Calculated properties

Crystal, Space group, System, Functional, Remark, Result
In3Ga4AlP8, Pm, -, PBE+D3, -, m_h* (harmonic average over directions) 0.180 mₑ
ordered GaSe0.5S0.5, -, "ultrathin sheet, both in-plane lattice constants changed by +4%", PBE+D3, without LO-TO splitting, ω_max(Γ) 313 cm-1